{"formula": "Al3Hf", "sg": "I4/mmm", "case": "hop of a host Hf atom into an adjacent Hf vacancy, D0_22, d = 3.92 Å, Δ(x, y, z) = (0, -1, 0) in fractional coordinates", "xc": "r2SCAN + a wind-force scattering model", "remark": "this method missed its lab check; may depend on the cell's size; another atom leaves its site on the way; its sign is often wrong in transition metals", "wind effective valence times resistivity, K, with the current parallel to the atomic jump (negative sign for a wind force along the electron flow) [μΩ-cm]": -337}